At the RPBE + dilute-defect thermodynamics level, MoSi2 in I4/mmm (Si-rich by 0.2 at.%) (remark: the same calculation in r2SCAN missed its lab check on diffusion in compounds; may not be converged with the cell's size) shows an effective activation energy at 300 °C of diffusion by the Si vacancy, formation plus migration (in the basal plane) of 3.69 eV, an effective activation energy at 300 °C of diffusion by the Mo antisite-vacancy pair, formation plus migration (in the basal plane) of 10.55 eV and an effective activation energy at 300 °C of diffusion by the Si interstitial, formation plus migration (in the basal plane) of 4.15 eV.